Calculated properties

According to r²SCAN, interstitial O neighboring a H interstitial defect in monoclinic ZrO2 (charge +1, at a 3-fold site of O, C1 symmetry, atom: the defect's O, with 1 O and 2 Zr as neighbours) has an Einstein wavenumber ν̃_E in the stiffest direction with the remaining atoms held fixed of 664 1/cm, a single-atom vibrational frequency along the axis of intermediate stiffness with all other atoms frozen of 425 1/cm and a lowest vibrational wavenumber from the single-atom partial Hessian (all other atoms frozen) of 237 1/cm.

According to transition-state theory on ωB97M-V//r2SCAN+rVV10, the reaction Si-H* + SiMe3(NMe2) → Si-NMe2* + SiHMe3 (SiMe3(NMe2) = (dimethylamino)trimethylsilane) on (101) face of α-cristobalite (SiO2) bearing 4.9 silicon–hydrogen bonds per square nanometer (supercell area 1.63 nm², p_gas = 10 Pa) (remark: r2SCAN+rVV10 missed its lab check on sticking probabilities) has an Arrhenius activation energy for reaction from the adsorbed state (250 °C) of 1.51 eV, a base-10 logarithm of the unimolecular rate constant from the adsorbed state in s⁻¹ at 250 °C of -4.5, a log kb (base 10, backward reaction, s⁻¹) at 250 °C of -7.2 and a log10 of the reaction probability at 250 °C of -17.8.

At the RPBE//rev-vdW-DF2 level, the surface reaction Zn(C2H5)(hfac)(ads) → Zn(C2H5)(ads) + hfac(ads) on Ru(0001) (hfac: hexafluoroacetylacetonate) (remark: the saddle has no imaginary mode on a rigid slab; the top lies below the separated reactants or products) shows an intrinsic activation energy of the surface step, from the adsorbed reactant of -0.08 eV and an ETS − E(gas-phase reactant) of -0.21 eV.

At the ωB97M-V//PBE0-D3(BJ) in PySCF level, the gas-phase reaction CoCp2 + HF → CoCpF + CpH (remark: not checked against measurements; unsure, as CCSD(T) disagrees; a ground state's spin is unsure) shows a molar enthalpy of reaction, Δ_rH_m, at 298 K of 49.1 kJ/mol.

According to binary-encounter-Bethe (BEB) theory on Hartree-Fock orbitals with an ωB97M-V threshold, gaseous SnS (name: tin monosulfide) (remark: not checked against measurements) has an electron ionization (EI) cross-section peak energy of 49 eV.

At the r2SCAN+rVV10 level, the reaction Si-H + H2S → Si-SH + H2 of one molecule with one Si-H bond in hydrogenated silicon nitride glass (SiN:H, H atomic fraction 20%) represented by Si44N62H26 (a single 1.48 Å bond taken as typical, Si under attack has 2 Si–H and 2 Si–N bonds, leaving H is bonded to 1 Si) (remark: this method missed its lab check on reaction energies; the glass is a bond-switching model) shows a final-state energy relative to the free reactant molecule and pristine glass (by-product in the gas phase, negative if exoergic) of 0.16 eV.

According to ωB97M(2)//PBE0-D3(BJ), the gas-phase reaction Ga(OMe)3 + H2S → Ga(OMe)2(SH) + MeOH (remark: not checked against measurements) has a molar enthalpy of reaction, Δ_rH_m, at 298 K of -35.7 kJ/mol.

At the PBE0-D3(BJ)//ωB97X-D3(BJ) level, the gas-phase dissociative ionization e⁻ + Ir(allyl)(CO)2 → Ir(allyl)(CO) + CO⁺ + 2 e⁻ (remark: not checked against measurements) shows a thermochemical threshold at 0 K of 16.66 eV.

According to CCSD(T)//ωB97X-D3(BJ), B2Br4 → BBr2 + BBr2 (gas phase) (parent molecule: diboron tetrabromide) (remark: not checked against measurements) has a D_0 of 4.32 eV.

According to r²SCAN, a Ga atom (neighbours O at 1.81, 1.91 and 1.92 Å; nearest metal Zn at 2.75 Å; 1.82 Å from the defect) with the most spin in its sphere at an O vacancy (charge +1; the missing O was bonded to 2 Ga and 1 Zn; nearest metals Ga at 1.8 Å, Ga at 1.8 Å, Zn at 2.1 Å, Zn at 2.9 Å and Zn at 3.6 Å) in low-density amorphous InGaZnO4 (5.24 g/cm³) (remark: not checked against measurements; a learned potential made the glass; the structure isn't a minimum in HSE06; this method's Ga and In couplings were 30 to 70% too small in two measured radicals; the isotropic part lacks core polarization; this form is never the stable one in HSE06) has an isotropic hyperfine coupling a_iso of gallium-69 of 2490 MHz, a smallest-magnitude principal value of the ⁶⁹Ga hyperfine tensor of 2412 MHz, a ⁶⁹Ga hyperfine coupling Ayy (intermediate-magnitude principal value) of 2413 MHz and a largest-magnitude principal value of the ⁶⁹Ga hyperfine tensor of 2644 MHz.

At the r²SCAN level, Al substituting for Si at the (110) antiphase boundary in cubic SiC [F-43m] (after a lateral shift from the ideal structure, charge state -1) shows a d_min(Al–X) at the site nearest the fault plane, X = any neighboring atom of 1.956 Å and a nearest-neighbor distance of Al far from the fault of 1.973 Å.

According to PBEsol ΔSCF on r2SCAN+rVV10 geometries, a surface N atom (bonded to 3 H and Al; donating an H bond to Br, donating 2 H bonds to N; 0.1 Å below the adsorbate-free surface's top heavy atom) beside reacted HBr (split into Br (with no bond to the surface) and H (on N)) on AlN(0001) with three NH2 and one NH3 per four outermost Al atoms, one on each (surface coverage 1.00 nm⁻²) (remark: its lab check passed, but had no case like this; the slab has an unscreened polarization field; the slab's own field lowers the top's lines by roughly 0.55 eV against the substrate's; other products may be lower) has a N 1s core-level binding energy (CLBE, from the surface's pre-adsorption vacuum level, aligned to one measured peak) of 402.90 eV and an EB(N 1s) − EB(substrate N 1s) of 2.05 eV.